formula & space group & system & method & remark & ⁶⁹Ga quadrupole coupling constant [MHz] & electric field gradient asymmetry parameter \\
\hline
wurtzite GaN & P63mc & Rh on Ga's site, charge 0, spin 1, about C3v symmetry, nucleus: Ga with 4 N at 1.94 to 1.96 Å, 3.22 Å from the atom with the most spin, mean of 3 alike & HSE06 & the sign means little, as η is near 1 & 6.20 & 0.97 \\